DFT results

compound, space group, case, functional, remark, result
pristine Rh(111), -, "ordered monolayer of the carboxylic acid C12H25NO2 (R-COOH → RCOO* + ½ H2, R = 11-aminoundecyl), surface density 5.36 molecules per nm², 1 in each cell", r2SCAN+rVV10 on rev-vdW-DF2 geometries, not checked against measurements, grafting energy per molecule from the vapour onto the ungrafted surface (favourable when negative) -1.93 eV; work function of the bare surface 5.25 eV
W2N, I41/amd, "free-standing 0.57 nm diameter [100] nanowire, 9 atoms per repeat, as W6N3, 300 K, current along the wire", RPBE on rescaled r2SCAN geometries, not checked against measurements; partly reconstructed from the ideal cut; very sensitive to the Fermi level, ballistic-limit conductance (chemical potential shift Δμ = -0.2 eV) 1.63 G₀; ballistic-limit conductance (chemical potential shift Δμ = -0.1 eV) 0.798 G₀; ballistic-limit conductance (chemical potential shift Δμ = +0.1 eV) 1.20 G₀; ballistic-limit conductance (chemical potential shift Δμ = +0.2 eV) 1.07 G₀